Within r²SCAN, Au2Ag3Pd2 (space group C2/m) is found to have a quadrupole coupling size (Au) of 49.0 MHz and a highest NQR line (Au) of 26.5 MHz.
Ca5SbP2 (space group I4/mcm) was studied in r2SCAN+rVV10, where its formation energy equals -1.29 eV per atom.
Ba4AgTlI2 (space group P2/m) was studied in r2SCAN+rVV10, where its field gradient Vzz (Ag) equals -4.83 ×10²¹ V/m², its field gradient's asymmetry (Ag) equals 0.00, its field gradient Vzz (Tl) equals -34.1 ×10²¹ V/m² and its field gradient's asymmetry (Tl) equals 0.96.
P213 PtAl(111) on P63/mmc NiSb(0001) was studied in r2SCAN+rVV10, where its work of separation equals 3.17 J/m².
Within r2SCAN+rVV10, Ga2CuAgTe2Se2 (space group C2) is found to have a rms displacement at 298 K (Se, a) of 0.108 Å, a rms displacement at 298 K (Se, b) of 0.114 Å and a rms displacement at 298 K (Se, c) of 0.110 Å.
TiV2Ru3 (space group P4/mmm) was studied in r²SCAN, where its magnetisation equals 0.20 T and its spin polarisation at Fermi level equals 55 %.
face-centered cubic palladium was studied in r²SCAN, where its spin wave stiffness equals 983 meV Å² and its exchange stiffness equals 11 pJ/m.
The 197Au Mössbauer spectrum of IrPt2Au (space group R-3m) was studied in r²SCAN, where its quadrupole splitting (Au) equals 0.04 mm/s, its field gradient Vzz (Au) equals 0.42 ×10²¹ V/m² and its field gradient's asymmetry (Au) equals 0.00.